Calculated properties

According to r²SCAN+rVV10, the In(101) (I4/mmm)/ZnTe(110) (F-43m) interface (remark: this method failed a lab check: work of separation) has a work of separation of 0.424 J/m².
At the r²SCAN+rVV10 level, the KAlF₄(001) (P4/mbm)/ZnO(10-10) (P6₃mc) interface shows a work of separation of 0.414 J/m², a shortest distance across of 2.52 Å and an interface dipole of -1.43 eV.
According to r²SCAN+rVV10, the YSi₂(103) (I4₁/amd)/SiSe₂(100) (Ibam) interface (remark: this method failed a lab check: work of separation) has a work of separation of 0.285 J/m².
According to r²SCAN+rVV10, the Hf₅Ge₃(10-10) (P6₃/mcm)/Li(110) (Im-3m) interface has a work of separation of 1.90 J/m², a shortest distance across of 2.55 Å and a contact potential of 1.24 eV.
At the r²SCAN+rVV10 level, the CaSnF₆(01-12) (R-3)/GaAs(110) (F-43m) interface shows a work of separation of 0.429 J/m², a shortest distance across of 2.09 Å and an interface dipole of -0.752 eV.
At the r²SCAN+rVV10 level, the PbTe(110) (Fm-3m)/V₂O₅(001) (P2₁/m) interface shows a work of separation of 0.628 J/m², a shortest distance across of 2.34 Å and an interface dipole of -2.59 eV.
According to r²SCAN+rVV10, the Cr₂AlC(0001) (P6₃/mmc)/Nd₂O₂S(0001) (P-3m1) interface (remark: this method failed a lab check: work of separation) has a work of separation of 2.15 J/m².
According to r²SCAN+rVV10, P63/mmc Mg(10-10) on P-3m1 Mg3Nb6O11(0001) (remark: this method failed a lab check: work of separation) has a work of separation of 1.65 J/m².